DFT results

Crystal  System  Method  Remark  Result
vacuum-separated HfO₂ (101) slab containing 6 cation planes and constructed from the tetragonal structure (space group P42/nmc)  indexed on a 3.6 × 3.6 × 5.2 Å cell, with 2 H2O taken up on each face, doped with 2 Gd for Hf and 1 O vacancy per 45 Å² cell, dopants in the second cation layer at the face with the lower vacuum level before doping  r2SCAN on r2SCAN+rVV10 geometries  not checked against measurements; sensitive to the arrangement of H  doping-induced change in the vacuum-level step (face with the higher undoped vacuum level minus face with the lower) 1.25 eV
freestanding (0001)-oriented film of wurtzite AlN (P63mc, 7 cation layers thick)  2×2 cell, 3 OH⁻ on the positive face and 3 H⁺ on the negative face, 1 Ga substituting Al per 33 Å² cell, dopants in the outermost cation layer of the positive face  r2SCAN+rVV10  not checked against measurements; sensitive to the arrangement of H  change in vacuum-level offset upon doping (positive-polarization face minus negative-polarization face) 0.02 eV